DFT results

With PBEsol, we obtain for Ca5LuGe3 (Imm2) a bulk modulus of 43 GPa.

With r2SCAN, we obtain for a (001)-oriented Hf3Cu4Sn4 surface (Cm) a surface energy of 1.29 J/m2.

With r2SCAN+rVV10, we obtain for NaLa2FeO6 (P21/c) an energy of formation of -2.74 eV/atom.

With HSE06, we obtain for hexagonal WSi2 (P6222) an energy of formation of -0.30 eV/atom. Experimentally, WSi2 (C11 tetragonal, I4/mmm) has a formation enthalpy of -22 kcal/mol.

With r2SCAN+U ΔSCF, scaled to measurement, we obtain for BaMgO2 (P3121) an estimated energy of Ce³⁺'s lowest 4f-5d absorption of 3.54 eV.

With r2SCAN, we obtain for TlRh2O4 (R-3m) a shear modulus of 30 GPa and a Young's modulus of 81 GPa.

Calculations on CdInAsS (R3m) with HSE06 yield a theoretical band gap of 0.92 eV.

Calculations on SrCu2O4 (P4/mnc) with r2SCAN+U yield a mean surface energy of the equilibrium shape of 0.58 J/m², a share of the equilibrium shape on its main form of face of 79 %, a flatness of the equilibrium shape of 1, an elongation of the equilibrium shape of 2.5, a sphericity of the equilibrium shape of 0.78 and a formation energy of a 5 nm particle of -1.282 eV per atom.

Calculations on a neutral oxygen vacancy in PtTi15O32 (Fmmm) with r2SCAN yield a change of the net moment by a vacancy of 0.00 μB.

With HSE06+D3, we obtain for Cd7Zn2(OH)Se2S6Cl (Cmc21) an energy of formation of -0.83 eV/atom.

With r2SCAN, we obtain for HfPt4 (P4/m) a theoretical band gap of 0.00 eV.

Calculations on a (001)-oriented Pd7Tl surface (P4/mmm) with PET-MAD, on structures that it relaxed and DFT didn't (remark: on the Pd side of (001), next to Pd) yield a barrier to splitting gaseous H2O by a learned potential, which relaxed the structures of 0.29 eV, a barrier to splitting adsorbed H2O by a learned potential, which relaxed the structures of 0.77 eV, a transition-state energy for splitting H2O by a learned potential, which relaxed the structures of 0.29 eV and an energy of H2O's fragments side by side by a learned potential, which relaxed the structures of -0.29 eV.

With rev-vdW-DF2, we obtain for Hg3Ti5Br10 (P21/m) a density of 6.18 g/cm³ and an energy above competing phases of 8 meV/atom.

Calculations on CsNiPd14BS2 (P1) with r2SCAN (remark: the magnetic order is undecided) yield a net moment of 0.13 μB/atom.

With PBEsol, we obtain for TiNbAl (I4mm) an energy of formation of -0.18 eV/atom.

Calculations on a (111)-oriented YOsIr surface (Amm2) with r2SCAN yield a surface energy of 2.16 J/m2.

Calculations on Ti3CuSi3 (Cmcm) with r2SCAN yield a volume of 14.4 Å³/atom.

With r2SCAN, we obtain for La12Ru36Si23B (P-6m2) a net moment of 0.00 μB/atom.

Calculations on aluminum nitride (Pm-3n) with r2SCAN yield a net moment of 0.00 μB/atom.

With r2SCAN, we obtain for ordered Sc1.5Al0.5N (P63/mmc) a volume of 14.5 Å³/atom.

With r2SCAN, we obtain for TaMo5Te8 (P31) a bulk modulus of 35 GPa.

Calculations on a (11-20)-oriented B2SO6 surface (R32) with r2SCAN+rVV10 yield a surface energy of 0.13 J/m2.

With G0W0 from r2SCAN, we obtain for Ga11N11HF (Pmn21) a theoretical band gap by G0W0 of 3.70 eV.

With r2SCAN, we obtain for the (010) surface of MoGa2 (Cmcm) a work function of 4.28 eV.